rMS-RPBEl run on CoGe4HfPd5 (Amm2) (remark: doubtful: it includes the strain energy of another functional's geometry) finished: energy of mixing from Co6HfGe4 and Pd6HfGe4 in the P-6m2 structure = 14.48 meV/atom